{"formula": "LaInOSe2", "sg": "P4/nmm, no. 129", "xc": "r2SCAN with spin–orbit coupling", "remark": "The undoped crystal's own electrons and holes change the coefficient by 10 μV/K or more up to 10¹⁸ per cm³ at 900 K, and the second set's often at heavier doping and lower temperature too. Those values hang on the gap, and on giving electrons and holes the same relaxation time. r2SCAN usually makes a gap too narrow. HSE06 gives these bands a gap of 1.59 eV", "undoped Seebeck coefficient at 600 K [μV K⁻¹]": -76, "undoped Seebeck coefficient at 900 K [μV K⁻¹]": -102}
{"formula": "Cu3VTe3Se", "sg": "R3m, no. 160", "xc": "r2SCAN with spin–orbit coupling", "remark": "The undoped crystal's own electrons and holes change the coefficient by 10 μV/K or more up to 10¹⁸ per cm³ at 600 K and up to 10¹⁹ at 900 K, and the second set's often at heavier doping and lower temperature too. Those values hang on the gap, and on giving electrons and holes the same relaxation time. r2SCAN usually makes a gap too narrow. HSE06 gives these bands a gap of 1.03 eV", "undoped Seebeck coefficient at 600 K [μV K⁻¹]": 357, "undoped Seebeck coefficient at 900 K [μV K⁻¹]": 270}